Computed values

compound  system  theory  remark  O K-edge XANES peak cross-section (only peak) [Mb]
amorphous InGaZnO4 with a low mass density of 4.75 g cm⁻³  O atom (neighbours Ga at 1.80 Å (which has 4 O), Zn at 1.90 Å (4 O), Zn at 2.01 Å (4 O); 1.72 Å from the defect) at an O vacancy (charge +2; the missing O was bonded to 1 In, 1 Ga and 1 Zn; nearest metals Zn at 1.7 Å, In at 2.3 Å, Ga at 2.3 Å, Ga at 3.3 Å and Zn at 3.5 Å), 1 eV broadening applied, energy calibrant: measured ZnO peak  r2SCAN with half a core hole  not checked against measurements; a learned potential made the glass  1.52